diamond cubic elemental silicon, Ga_Si-Ga_Si associate, charge -1, spin 1/2, about D3d symmetry, nucleus: Si with 4 Si at 2.35 to 2.36 Å, 5.87 Å from the atom with the most spin, mean of 6 alike by DD-PBE0 on HSE06 geometries => Voronoi spin population of the atom 0.012 electrons